Simulation summary

compound & case & functional & remark & E_ads before reaction (negative = bound) [eV] & reaction energy from separated reactants to separated products [eV] & ΔE_rxn from the separated reactants to the separated products, at the most favourable site found [eV] & product-complex energy relative to the separated reactants (products adsorbed, not yet desorbed) [eV] & energy of desorption of the gaseous product [eV] \\
\hline
hydroxylated monoclinic HfO2(-111) with 2.3 terminal and 2.3 bridging OH/nm² & reaction O-H* + Ru(EtCp)(dmpd) → O-Ru(EtCp)* + Hdmpd (first ligand exchange; dmpd = 2,4-dimethylpentadienyl), cell cross-section 1.31 nm² parallel to the surface & HSE06-D3(BJ)//r2SCAN+rVV10 & not checked against measurements & -1.30 & 1.13 & 0.01 & -0.53 & 1.66 \\